Formula  Symmetry  System  Functional  Result
Na2SrV4O12  P4/nbm  -  r2SCAN  per-atom electron population of the occupied V(3d) states 2.9; occupied V 3d band center relative to the valence band maximum -2.98 eV; per-atom electron population of the occupied O(2p) states 4.8; occupied O 2p band center relative to the valence band maximum -1.95 eV
Pt5Cu3  R-3m  -  r2SCAN  density of states at the Fermi level with spin-orbit coupling 0.54 per eV per atom; SOC-corrected cohesive energy 4.83 eV atom⁻¹
ordered In0.75Ga0.25Bi  P-43m, No. 215  -  r²SCAN+rVV10  ε_2 at 0.5 eV excluding the intraband (Drude) term 20; ε_2 at 0.75 eV excluding the intraband (Drude) term 21; ε_2 at 1 eV excluding the intraband (Drude) term 15; ε_2 at 1.25 eV excluding the intraband (Drude) term 15; ε_2 at 1.5 eV excluding the intraband (Drude) term 24; ε_2 at 2 eV excluding the intraband (Drude) term 26
ZrS (zirconium monosulfide)  P6_3/mmc, No. 194  -  r2SCAN  mean atoms-in-molecules (AIM) basin volume for Zr 14.5 Å^3; mean atoms-in-molecules (AIM) basin volume for S 20.9 Å^3
Zr3SiN  Cmcm, No. 63  -  r2SCAN  ε_1 at 633 nm 2.4; imaginary dielectric function ε_2(633 nm) 16
Pd2PtSn  P4/mmm, No. 123  -  r2SCAN  ε_2 at 0.5 eV excluding the intraband (Drude) term 33; ε_2 at 0.75 eV excluding the intraband (Drude) term 33; ε_2 at 1 eV excluding the intraband (Drude) term 35; ε_2 at 1.25 eV excluding the intraband (Drude) term 47; ε_2 at 1.5 eV excluding the intraband (Drude) term 57; ε_2 at 2 eV excluding the intraband (Drude) term 36
Ni3VSb2(PO4)6  R3, No. 146  -  r²SCAN+U  distance between the nearest phosphorus and oxygen atoms 1.48 angstrom; distance between the nearest vanadium and oxygen atoms 1.83 angstrom; distance between the nearest nickel and oxygen atoms 1.91 angstrom; distance between the nearest antimony and oxygen atoms 2.03 angstrom
Mg(NH3)2Br2  Pnma  -  r²SCAN+rVV10  mean atoms-in-molecules (AIM) basin volume for Mg 5.6 Å^3; mean atoms-in-molecules (AIM) basin volume for N 16.5 Å^3; mean atoms-in-molecules (AIM) basin volume for H 3.8 Å^3; mean atoms-in-molecules (AIM) basin volume for Br 37.9 Å^3
Ca3Al2Sn3  Pnma, No. 62  119Sn Mössbauer spectrum  r2SCAN  average Mössbauer isomer shift (IS) referenced to CaSnO3 or SnO2 1.87 mm/s
C2H4AgN3S2  P2_1/c, No. 14  -  r²SCAN+rVV10 shifted to the HSE06 gap  long-wavelength index of refraction 1.98; optical dielectric constant 3.91; real part of the complex refractive index at 589 nm 2.04; long-wavelength Δn 0.138; optical anisotropy Δn (589 nm) 0.155; V_d 21
SrPt4As6  C2/c, No. 15  -  r2SCAN  bulk modulus B 127 GPa
La3Co4Ni2  C2/m, No. 12  -  r2SCAN  magnetization M 0.00 μB per atom
BiZnFeO5  P2_1/c, No. 14  -  r²SCAN+U  principal EFG component V_zz at the Bi site -14.3 ×10²¹ V/m²; EFG asymmetry (Bi) 0.40; size of the Bi NMR quadrupolar coupling C_Q 146 MHz; frequency of the uppermost Bi NQR line 24.1 MHz; principal EFG component V_zz at the Zn site 6.20 ×10²¹ V/m²; EFG asymmetry (Zn) 0.16
Hf2Zn2In  P4/mbm, No. 127  -  r2SCAN  ε_1 at 633 nm 2.5; imaginary dielectric function ε_2(633 nm) 18
Mn2Pt8P  P4/mmm, No. 123  -  r2SCAN  ε_2 at 3 eV excluding the intraband (Drude) term 16; ε_2 at 5 eV excluding the intraband (Drude) term 6.7
Cs2KNpF6  R-3m  -  r²SCAN+U  per-atom electron population of the occupied Cs(5p) states 5.9; occupied Cs 5p band center relative to the valence band maximum -10.05 eV; per-atom electron population of the occupied K(3p) states 6.0; occupied K 3p band center relative to the valence band maximum -13.86 eV; per-atom electron population of the occupied Np(6d) states 1.0; occupied Np 6d band center relative to the valence band maximum -6.30 eV
KCaPmBr6  P-31c  -  r²SCAN+rVV10  E_f -2.16 eV atom⁻¹
CsBeCrSe3  Cmcm, No. 63  -  r²SCAN+rVV10  a-axis hole mass m_h,a 0.31 m0; effective hole mass along the crystallographic c axis 1.7 m0; hole effective mass along b 11 m0
TaMnRh6  P4/mmm, No. 123  -  r2SCAN  density of states at the Fermi level with spin-orbit coupling 0.80 per eV per atom; SOC-corrected cohesive energy 5.71 eV atom⁻¹
C5H8N4OS  P21/c  -  r2SCAN  band gap E_g neglecting spin-orbit coupling (r2SCAN) 3.65 eV
Ba4Al3Ge5  P-6m2, No. 187  -  r2SCAN  plasma energy ħω_p 3.38 eV; RMS Fermi velocity 5.51 ×10⁵ m/s; figure of merit ρ_0λ 24.2 ×10⁻¹⁶ Ω m²; smallest principal plasma frequency 1.65 eV; maximum plasma frequency 3.97 eV; resistivity–mean free path product along the best axis 17.8 ×10⁻¹⁶ Ω m²
C15H15N3O5Zn  P-1, No. 2  -  r²SCAN+rVV10 shifted to the HSE06 gap  direct optical absorption onset E_onset at 1 μm⁻¹ 4.06 eV; calculated E_onset − E_g 0.06 eV; direct optical absorption onset E_onset at 10 μm⁻¹ 4.13 eV; optical absorption coefficient for vertical transitions at a wavelength of 589 nm 0.00 per μm; η_max of an ideal 0.5 μm thick solar cell (direct transitions only) 0.0 %
Zr6AuGa  Pm-3, No. 200  -  r2SCAN  σ_abs/V for a small spherical nanoparticle in water at λ = 400–700 nm 15 μm²/μm³; σ_abs/V for a small spherical nanoparticle in water at λ = 700–1350 nm 3.1 μm²/μm³
CsLaCoCl6  C2, No. 5  -  HSE06  calculated band gap E_g 4.63 eV
Ho2Cu(SO4)2(TeO3)2  P-1, No. 2  -  r²SCAN+U  non-4f contribution to the total magnetic moment 0.00 μB per formula unit
CoCr2Te4  C2/m, No. 12  -  r2SCAN  mean atoms-in-molecules (AIM) basin volume for Co 13.0 Å^3; mean atoms-in-molecules (AIM) basin volume for Cr 12.2 Å^3; mean atoms-in-molecules (AIM) basin volume for Te 31.2 Å^3
K3Ho3NpS8  R-3m, No. 166  -  r²SCAN+rVV10  electron mass m* in the basal (ab) plane 2.9 m0
C13H14Br2Ti  C2/c, No. 15  -  r²SCAN+rVV10  mean atoms-in-molecules (AIM) basin volume for Ti 8.9 Å^3; mean atoms-in-molecules (AIM) basin volume for C 10.0 Å^3; mean atoms-in-molecules (AIM) basin volume for H 6.6 Å^3; mean atoms-in-molecules (AIM) basin volume for Br 39.2 Å^3
VMoTe4  P-6m2  -  r²SCAN+rVV10  calculated band gap E_g 0.11 eV
LaNiRhGe2  P4/nmm, No. 129  -  r2SCAN  second-order elastic constant C11 224 GPa; second-order elastic constant C12 78.1 GPa; second-order elastic constant C13 95.1 GPa; second-order elastic constant C33 193 GPa; second-order elastic constant C44 82.6 GPa; second-order elastic constant C66 67.0 GPa
mooihoekite (Cu9Fe9S16)  -  -  r2SCAN  plasma energy ħω_p 0.47 eV; RMS Fermi velocity 0.68 ×10⁵ m/s; figure of merit ρ_0λ 171 ×10⁻¹⁶ Ω m²; smallest principal plasma frequency 0.43 eV; maximum plasma frequency 0.53 eV; resistivity–mean free path product along the best axis 139 ×10⁻¹⁶ Ω m²
CaScMg6  P-6m2, No. 187  -  r2SCAN  hyperbolic bandwidth 0.00 eV; average interband ε₂ between 800 and 2500 nm 42